First-principles data

VMgP₄O₁₂ (C2/c) | HSE06 | volume 12 A^3/atom
InGeSe (R3̄m) | optB86b-vdW | volume 28 A^3/atom
SrZnAsF (P4/nmm) | r2SCAN | volume 19 A^3/atom
SnGeSe2 (Pmc21) | r2SCAN+rVV10 | volume 25 A^3/atom